Computed values

## tetragonal Co$_{4}$Cu$_{5}$ (space group I4/mmm)
DFT-HSE06 results
volume: 12 Å³/atom

## cubic TiWNiAl (space group F$\bar{4}$3m)
optPBE-vdW results
bulk modulus: 162 GPa

## YAgO (space group P4/nmm)
DFT-HSE06 results
elastic constant C33: 104.2 GPa
elastic constant C44: 13.49 GPa
Poisson's ratio (Hill average): 0.320
longitudinal speed of sound in a polycrystal: 4.175 km/s
transverse speed of sound in a polycrystal: 2.150 km/s
elastic Debye temperature: 270.2 K

## monoclinic SrZrP$_{2}$O$_{8}$ (space group C2/m)
DFT (LDA) results
remark: doubtful: it includes the strain energy of another functional's geometry
formation energy: -3.1 eV/atom